Calculated properties

LAK on r2SCAN geometries run on a-InGaZnO4 (cooling rate 270 K/ps), O atom (of those within 4 Å) whose 1s level changes most at an O vacancy holding one H (charge -1; with two electrons trapped on metals) (remark: such values missed their lab check; a learned potential made the glass; most sites may ionize in a larger cell; some sites aren't minima in HSE06; some sites include a lasting rearrangement of the glass; most sites are probably less stable than at charge +1) finished: size of the quadrupole coupling C_Q of ¹⁷O (mean over 26 sites) = 3.79 MHz, size of the quadrupole coupling C_Q of ¹⁷O (lowest of 26 sites) = 2.09 MHz, size of the quadrupole coupling C_Q of ¹⁷O (highest of 26 sites) = 5.64 MHz, scatter (1σ) of the size of the quadrupole coupling C_Q of ¹⁷O (over 26 sites) = 1.00 MHz, size of the quadrupole coupling C_Q of ¹⁷O (mean over the 3 sites where it's bonded to 1 Ga and 2 Zn) = 4.44 MHz, size of the quadrupole coupling C_Q of ¹⁷O (mean over the 4 sites where it's bonded to 1 In and 2 Ga) = 4.01 MHz
HSE06 on r2SCAN geometries run on amorphous In-Ga-Zn oxide (In:Ga:Zn = 2:1:2), O atom (bonded to 2 In and 1 Ga; to 1 In, 1 Ga and 1 Zn without the defect; 2.58 Å from the defect) at an O vacancy with one H 2.2 Å away (charge -1; as H on metal; the missing O was bonded to 2 In and 1 Zn; the metals nearest to the vacant site are Zn at 1.7 Å, In at 2.0 Å, In at 2.4 Å, Zn at 2.9 Å and Ga at 3.5 Å) (remark: such values missed their lab check; a learned potential made the glass; metals trap two of the electrons, and in HSE06 such forms are almost never as stable as charge +1) finished: quadrupole coupling C_Q of ¹⁷O = 5.39 MHz